DFT results

inverse Heusler CoFe₂Si [No. 216], neutral silicon vacancy (V_{Si}), vs. pure elements, 32 atoms/cell | HSE (remark: doubtful: it includes the strain energy of another functional's geometry) | defect formation energy: 1.84 eV
orthorhombic CdPb₂SeTe₂ [No. 44], (010) slab, slab thickness = 6.2 Å | r2SCAN+SOC | ionization potential: 4.60 eV
tetragonal NiTeO [No. 129] | r²SCAN | average DOS within approximately ±0.4 eV of the Fermi level: 0.686 states/eV per atom
trigonal Ta₃Sr₂NaO₉ [No. 164] | r²SCAN | unit-cell parameter a: 5.663 Å | cell length c: 6.933 Å
tetragonal AlZnCuPd [No. 99], (110) slab, slab thickness = 10.7 Å | HISS | work function: 4.74 eV
rhombohedral Bi₂CaLi₂Na₂ [No. 166], (112̄0) slab, slab thickness = 12.3 Å | MS0 | calculated E_g (direct): 0.659 eV
tetragonal Pd₂Co [No. 139], (001) slab, slab thickness = 11.1 Å | SOGGA | work function: 4.87 eV
tetragonal In₃AuZr₄ [No. 123], (110) slab, slab thickness = 11.0 Å | vdW-DF3-opt1 (remark: doubtful: it includes the strain energy of another functional's geometry) | surface formation energy: 1.53 J m-2
monoclinic GaCd₂AgSe₄ [No. 6], aluminum substitutional on gallium (Al_{Ga}), 1-in-4 replacement | PET-OMat-S (machine-learned potential) | substitution energy: -0.62 eV
LiRuO3 [C2/m] | GGA-PBEsol | mean atomic volume: 10.1 Å3/atom
cubic PtFe₇ [No. 229] | r2SCAN+rVV10 | average DOS within approximately ±0.4 eV of the Fermi level: 0.523 states/eV per atom | spin polarization near E_F: -50.96 % | largest on-site spin moment: 2.951 Bohr magnetons
trigonal HgCd₇S₈ [No. 156], neutral mercury antisite on the cadmium site (Hg_{Cd}) (site 7 of 7), vs. pure elements, 48 atoms/cell | HSE (remark: doubtful: it includes the strain energy of another functional's geometry) | defect formation energy: 1.09 eV
tetragonal PdFe₂Ti₃ [No. 123] | HSE | average DOS within approximately ±0.2 eV of the Fermi level: 0.278 states/eV per atom
monoclinic CuTi₁₀Sb₅ [No. 5], neutral interstitial oxygen (Oᵢ), 32-atom simulation cell | vdW-DF-cx | average DOS within approximately ±0.4 eV of the Fermi level: 0.883 states/eV per atom
tetragonal OsCs₃O₄ [No. 139], neutral oxygen vacancy (V_{O}), 32-atom simulation cell | WC | average DOS within approximately ±0.4 eV of the Fermi level: 0.378 states/eV per atom | spin polarization near E_F: 50.60 % | net μ_spin per cell: 5.863 Bohr magnetons | largest on-site spin moment: 1.190 Bohr magnetons
MgMnO2 [C2/m] | r²SCAN | unit-cell parameter a: 5.238 Å | b: 3.053 Å | cell length c: 5.330 Å
tetragonal Co₈Si [No. 139], (110) slab, slab thickness = 20.8 Å | AM05 | calculated band gap E_g: 0.00 eV
tetragonal AlInSrTe₄ [No. 125], (100) slab, slab thickness = 12.4 Å | PET-OMat-S (machine-learned potential) | surface formation energy: 0.14 J m-2
tetragonal Ga₂Nb₂Hf [No. 127], (100) slab, slab thickness = 17.5 Å | HISS | average DOS within approximately ±0.2 eV of the Fermi level: 0.573 states/eV per atom
monoclinic Al₃PtRu₄Ti₂ [No. 8], zinc substitutional on aluminum (Zn_{Al}) (next to 3 Al, 8 Ru and 3 Ti), 1-in-9 replacement | r2SCAN+SOC (remark: doubtful: it includes the strain energy of another functional's geometry) | substitution energy: 1.78 eV
Cs2PdH2 [Pnnm], neutral H vacancy, 30-atom cell | LDA (remark: doubtful) | calculated largest E_g near the Fermi energy: 0.947 eV
tetragonal GaSrN [No. 129], (100) slab, slab thickness = 13.2 Å | r²SCAN | average nearest-neighbor distance ⟨d_NN⟩: 2.075 Å | film thickness measured between the outermost atomic centers: 11.39 Å | minimum interatomic distance: 1.794 Å
InSnBi, (100) film, about 9 Å thick, with Tl for the outermost In | HSE | work function: 3.95 eV
MgZn3W4O16 [C2] | GGA-PBEsol | energy of mixing ΔE_mix (reference states: ZnWO₄ and MgWO₄, both in space group P2/c): -0.311 meV/atom
InGa7Te3Se5 [P3m1], Al substituting for Ga (site 3 of 7), 1 in 21 | r2SCAN+D3(BJ) | substitution energy: -0.06 eV
Mg2YPd4Al [R-3m], (11-20) surface, 6.8 Å film | r²SCAN | work function: 3.86 eV
Zr8Au [I4/mmm], (100) surface, 19.1 Å film | HSE | average DOS within approximately ±0.2 eV of the Fermi level: 0.833 states/eV per atom
tetragonal Al₂Ga₃N₂P₃ [No. 119] | HSE12s | calculated band gap E_g: 0.80 eV
monoclinic VY₂O₅ [No. 15], sulfur substitutional on oxygen (S_{O}) (site 2 of 5), 1-in-20 replacement | GGA-PBEsol | net μ_spin per cell: 4 Bohr magnetons | largest on-site spin moment: 0.864 Bohr magnetons
trigonal Al₃FeLa₃Si₂ [No. 157], arsenic substitutional on silicon (As_{Si}), 1-in-6 replacement | HSE (remark: doubtful: it includes the strain energy of another functional's geometry) | substitution energy: -1.52 eV
rhombohedral Rb₃SbF₆ [No. 146], oxygen substitutional on fluorine (O_{F}) (site 1 of 2), 1-in-24 replacement | HISS | calculated gap between the highest occupied and lowest unoccupied levels: 2.123 eV | net μ_spin per cell: 1 Bohr magnetons
orthorhombic Mg₂TeS [No. 65] | HSE | mass per unit volume: 2.993 g/cc | average nearest-neighbor distance ⟨d_NN⟩: 2.536 Å | unit-cell parameter a: 9.873 Å | b: 10.83 Å | cell length c: 4.324 Å | average nearest-neighbor distance around Te (CN = 4): 2.778 Å